crystal	symmetry	theory	ΔH_mix relative to MgCdGe2As4 (I-4) and MgCdGe2Bi4 (I-4) [meV/atom]
MgCdGe2BiAs3	P1	PBEsol	15.34